Computed values

| compound | symmetry | theory | result |
|---|---|---|---|
| Rb₂USe₂S₂ | Immm | r²SCAN+rVV10 | volume per atom 31 Å³/atom |
| SrCaGe | Pnma | r2SCAN | elastic shear modulus 24.4 GPa; Young's modulus of elasticity 59.8 GPa; Poisson's ratio 0.22; crystal density 3.63 g/cm^3; bulk modulus 35.9 GPa; universal anisotropy index (5G_V/GR + KV/KR − 6) 0.19 |
| Sn₂P₅O₁₅ | Pc | r2SCAN | CBM effective mass 24.00 m0 |
| CeBiOSe₂ | P4/nmm | r2SCAN | net magnetic moment μ 0.0 μB/atom |
| dellaite (Ca₆Si₃O₁₁(OH)₂) | - | r2SCAN | mean Bader atomic volume of calcium 11.9 Å3; mean Bader atomic volume of hydrogen 2.9 Å3; mean Bader atomic volume of silicon 2.8 Å3; mean Bader atomic volume of oxygen 16.3 Å3 |
| AgMgVO₄ | I4̄ | r²SCAN + spin-orbit coupling | r2SCAN Eg w/ SOC 2.78 eV |
| Hf₂TiAu | P4/mmm | r2SCAN | perceptual lightness L* 84; a* value 1; CIELAB b* (+ yellow, − blue) 8; CIELAB chroma 8 |
| C₁₃H₁₅Cl₂NO₂ | P1̄ | r²SCAN+rVV10 | density-of-states mass of conduction electrons 4.4 m0; effective density of states in the conduction band at 300 K 2.3e+20 per cm³; CB1–CB2 separation 0.40 eV; effective mass of holes 11 m0; DOS effective mass m*_DOS (holes) 9.1 m0; valence band effective density of states Nv at 300 K 6.9e+20 per cm³ |